First-principles data

According to r2SCAN with HSE06 band edges, a substitutional Zr impurity at the Y site in orthorhombic Y₂W₃O₁₂ (Pbcn) has a (0/+) thermodynamic transition level above the valence band edge of 5.08 eV, a donor ionization energy (0/+) of 1.08 eV, an acceptor ionization energy (-/0) of 5.70 eV and a (-/0) thermodynamic transition level below the conduction band edge of 0.46 eV.